DFT results

Cd1 Mg2 O4 Zn1 (#25)
functional: PBE
remark: doubtful: it includes the strain energy of another functional's geometry
enthalpy of mixing ΔH_mix from the Pmmm end members Mg3ZnO4 and Cd3ZnO4: 51.17 meV atom⁻¹